Compound; Symmetry; Functional; Result
Cu6AuSi; P-6m2; DFT-r2SCAN; "EFG tensor eigenvalue Vzz for Si -0.60 ×10²¹ V/m²; asymmetry parameter of the electric field gradient at Si 0.00"
Sc3N2; P-3m1; DFT-r2SCAN; "EFG tensor eigenvalue Vzz for N 0.62 ×10²¹ V/m²; asymmetry parameter of the electric field gradient at N 0.00; N quadrupolar coupling magnitude 0.308 MHz; maximum nitrogen nuclear quadrupole resonance (NQR) frequency 0.231 MHz"
NaRhUSe3; Cmcm; DFT-r2SCAN; "EFG tensor eigenvalue Vzz for Na 0.16 ×10²¹ V/m²; asymmetry parameter of the electric field gradient at Na 0.88; Na quadrupolar coupling magnitude 0.411 MHz; maximum sodium nuclear quadrupole resonance (NQR) frequency 0.230 MHz; EFG tensor eigenvalue Vzz for Rh -10.5 ×10²¹ V/m²; asymmetry parameter of the electric field gradient at Rh 0.59"
Ru2SnGe; P4/mmm; DFT-r2SCAN; "EFG tensor eigenvalue Vzz for Ge -0.58 ×10²¹ V/m²; asymmetry parameter of the electric field gradient at Ge 0.00; Ge quadrupolar coupling magnitude 2.76 MHz; maximum germanium nuclear quadrupole resonance (NQR) frequency 0.460 MHz"
Ti4CrCo3; P4/mmm; DFT-r2SCAN; "EFG tensor eigenvalue Vzz for Cr 3.34 ×10²¹ V/m²; asymmetry parameter of the electric field gradient at Cr 0.00; Cr quadrupolar coupling magnitude 12.1 MHz; maximum chromium nuclear quadrupole resonance (NQR) frequency 6.06 MHz"
MgIn2F4; C2/c; DFT-r2SCAN; "EFG tensor eigenvalue Vzz for Mg -0.51 ×10²¹ V/m²; asymmetry parameter of the electric field gradient at Mg 0.93; Mg quadrupolar coupling magnitude 2.46 MHz; maximum magnesium nuclear quadrupole resonance (NQR) frequency 0.658 MHz; EFG tensor eigenvalue Vzz for In -8.71 ×10²¹ V/m²; asymmetry parameter of the electric field gradient at In 0.42"
Ag3Au4Ga2; C2/m; DFT-r2SCAN; "EFG tensor eigenvalue Vzz for Ga 4.39 ×10²¹ V/m²; asymmetry parameter of the electric field gradient at Ga 0.16; Ga quadrupolar coupling magnitude 18.1 MHz; maximum gallium nuclear quadrupole resonance (NQR) frequency 9.11 MHz"
YTi2Si2; I4/mmm; DFT-r2SCAN; "EFG tensor eigenvalue Vzz for Si 1.85 ×10²¹ V/m²; asymmetry parameter of the electric field gradient at Si 0.11"
Ca2ZnGa; P4/mmm; DFT-r2SCAN; "EFG tensor eigenvalue Vzz for Ca -0.17 ×10²¹ V/m²; asymmetry parameter of the electric field gradient at Ca 0.00; Ca quadrupolar coupling magnitude 0.165 MHz; maximum calcium nuclear quadrupole resonance (NQR) frequency 0.035 MHz; EFG tensor eigenvalue Vzz for Zn 1.22 ×10²¹ V/m²; asymmetry parameter of the electric field gradient at Zn 0.00"
CaYRu2In4; Amm2; DFT-r2SCAN; "EFG tensor eigenvalue Vzz for Ca -3.32 ×10²¹ V/m²; asymmetry parameter of the electric field gradient at Ca 0.84; Ca quadrupolar coupling magnitude 3.28 MHz; maximum calcium nuclear quadrupole resonance (NQR) frequency 0.650 MHz; EFG tensor eigenvalue Vzz for Y 8.07 ×10²¹ V/m²; asymmetry parameter of the electric field gradient at Y 0.86"
YCo2Ga3; Cmcm; DFT-r2SCAN; "EFG tensor eigenvalue Vzz for Y -5.63 ×10²¹ V/m²; asymmetry parameter of the electric field gradient at Y 0.11; EFG tensor eigenvalue Vzz for Co 2.73 ×10²¹ V/m²; asymmetry parameter of the electric field gradient at Co 0.50; Co quadrupolar coupling magnitude 27.8 MHz; maximum cobalt nuclear quadrupole resonance (NQR) frequency 5.80 MHz"
C6H4Cl8N2P4; P21/c; r2SCAN+rVV10; "EFG tensor eigenvalue Vzz for N -8.10 ×10²¹ V/m²; asymmetry parameter of the electric field gradient at N 0.17; N quadrupolar coupling magnitude 4.00 MHz; maximum nitrogen nuclear quadrupole resonance (NQR) frequency 3.17 MHz"
C9H23N3Si; P-1; r2SCAN+rVV10; "EFG tensor eigenvalue Vzz for Si 0.85 ×10²¹ V/m²; asymmetry parameter of the electric field gradient at Si 0.32"
PdGeF6; R-3; DFT-r2SCAN; "EFG tensor eigenvalue Vzz for Ge -0.35 ×10²¹ V/m²; asymmetry parameter of the electric field gradient at Ge 0.00; Ge quadrupolar coupling magnitude 1.67 MHz; maximum germanium nuclear quadrupole resonance (NQR) frequency 0.278 MHz; EFG tensor eigenvalue Vzz for F 15.9 ×10²¹ V/m²; asymmetry parameter of the electric field gradient at F 0.32"
C11H9BrN2O2; P-1; r2SCAN+rVV10; "EFG tensor eigenvalue Vzz for Br 72.3 ×10²¹ V/m²; asymmetry parameter of the electric field gradient at Br 0.08; Br quadrupolar coupling magnitude 540 MHz; maximum bromine nuclear quadrupole resonance (NQR) frequency 270 MHz"
Ca5Au2Sb; I4/mcm; DFT-r2SCAN; "EFG tensor eigenvalue Vzz for Sb 0.76 ×10²¹ V/m²; asymmetry parameter of the electric field gradient at Sb 0.00; Sb quadrupolar coupling magnitude 9.94 MHz; maximum antimony nuclear quadrupole resonance (NQR) frequency 2.98 MHz"